MgW2O6 in Pmn21, Sr_Mg defect, 1 in every 4 substituted; r2SCAN+SOC (remark: doubtful: it includes the strain energy of another functional's geometry); substitutional energy -1.30 eV
3R-MoS2 in R3m, vanadium dopant on a Mo site, 1 in every 12 substituted; LDA (remark: doubtful: it includes the strain energy of another functional's geometry); substitutional energy -0.25 eV
Cd5ZnS3Te3 in Cm, In_Cd defect (site 2 of 5), 1 in every 15 substituted; GGA-PBEsol (remark: doubtful); substitutional energy 0.79 eV
Sr2CoPdN in P4/mmm, Ba_Sr defect, 1 in every 12 substituted; r2SCAN+rVV10+SOC (remark: doubtful: it includes the strain energy of another functional's geometry); substitutional energy 0.24 eV
Sr4PSe2 in P21/m, C substituting for P, 1 in 4; r²SCAN; substitutional energy 4.36 eV
B2 IrAl in Pm-3m, Ga substituting for Ir, 1 in 16; MS-B86bl (remark: doubtful: it includes the strain energy of another functional's geometry); substitutional energy 2.58 eV
Li3RhH4 in Cmcm, Pt substituting for Rh, 1 in 8; PET-OMat-S (machine-learned potential) (remark: doubtful: the cell isn't fully relaxed); substitutional energy -0.50 eV
MnP-type WP, Br_P defect, 1 in every 16 substituted; r2SCAN-L (remark: doubtful: it includes the strain energy of another functional's geometry); substitutional energy 3.73 eV
Hf2ZrIrN in Cmcm, Pb substituting for Ir, 1 in 6; GGA-PBEsol; substitutional energy 2.34 eV
CaZn3Al in I4mm, In_Zn defect (4-fold site), 1 in every 15 substituted; r2SCAN+rVV10; substitutional energy -0.16 eV
ThTl2Au2Te4 in C2/m, Zn_Tl defect, 1 in every 8 substituted; HSE (remark: doubtful: it includes the strain energy of another functional's geometry); substitutional energy 1.56 eV
Fe4PtPd in F-43m, Mn_Fe defect, 1 in every 16 substituted; PET-OMat-S (machine-learned potential); substitutional energy 0.24 eV
Y4Ag3Zn in P4/mmm, Sn substituting for Zn, 1 in 4; SevenNet-l3i5 (machine-learned potential); substitutional energy -0.79 eV
filled beta-Mn-type Mo3Pd2N, O_N defect, 1 in every 4 substituted; r2SCAN+D3(BJ); substitutional energy -0.90 eV
skutterudite IrP3, Sn_P defect, 1 in every 24 substituted; r2SCAN+rVV10+SOC; substitutional energy 2.09 eV
ε-InSe, Cd_Se defect (site 1 of 2), 1 in every 16 substituted; vdW-DF2 (remark: doubtful); substitutional energy 1.69 eV
V6IrAl in Pm-3, Ag_Ir defect, 1 in every 4 substituted; r²SCAN; substitutional energy 3.51 eV
MnAlF5 in Cmcm, Cu substituting for Mn, 1 in 6; r2SCAN+rVV10 (remark: doubtful: it includes the strain energy of another functional's geometry); substitutional energy 3.49 eV
MgIn2GeN4 in I-42m, Sb_Mg defect, 1 in every 4 substituted; r²SCAN; substitutional energy 5.31 eV
SrPtGa in P63/mmc, Cd substituting for Ga, 1 in 8; r2SCAN+SOC; substitutional energy 0.73 eV
NiAs-type SnCu in P63/mmc, Ti substituting for Sn, 1 in 16; GGA-PBEsol; substitutional energy 0.98 eV
Ge5Si3C6 in Cm, As substituting for Si (site 3 of 3), 1 in 9; GGA-PBEsol; substitutional energy 2.01 eV
B2 CoAl, Cu_Co defect, 1 in every 16 substituted; MACE-MPA-0 (machine-learned potential); substitutional energy 0.83 eV
Hf3Zr5N8 in R-3m, C_N defect (next to 3 Hf and 3 Zr), 1 in every 16 substituted; N12; substitutional energy 1.18 eV
TiRuAl2 in F-43m, Sc_Ti defect, 1 in every 16 substituted; HSE (remark: doubtful: it includes the strain energy of another functional's geometry); substitutional energy 0.65 eV
CuCoAs in P4/nmm, Bi_As defect, 1 in every 8 substituted; GGA-PBEsol; substitutional energy 1.52 eV
Mo2GaC MAX phase in P63/mmc, Cr substituting for Ga, 1 in 8; PET-OMat-S (machine-learned potential); substitutional energy 1.22 eV
PbCd3SSe3 in Pmm2, Cu_Pb defect, 1 in every 4 substituted; r2SCAN+rVV10 (remark: doubtful: it includes the strain energy of another functional's geometry); substitutional energy 0.48 eV
CdIn4P4S in R3m, Ge substituting for In (site 4 of 4), 1 in 16; LDA (remark: doubtful: it includes the strain energy of another functional's geometry); substitutional energy 1.07 eV
Mg3Sc2Au2Zn in P-4m2, Ni_Zn defect, 1 in every 4 substituted; GGA-PBEsol; substitutional energy 0.22 eV
L12 VPt3, Mn_V defect, 1 in every 8 substituted; GGA-PBEsol; substitutional energy 0.12 eV
CuO in P42/mmc, Te_Cu defect, 1 in every 16 substituted; r²SCAN; substitutional energy 1.12 eV